| crystal | system | theory | remark | distance from Co to its nearest atom [Å] |
|---|---|---|---|---|
| interstitial Co in amorphous Na₂Si₂O₅ | charge state -1, ground-state site in each structural model, averaged over models | DFT (r2SCAN) | this method missed its lab check; a learned potential made the glass | 1.96 |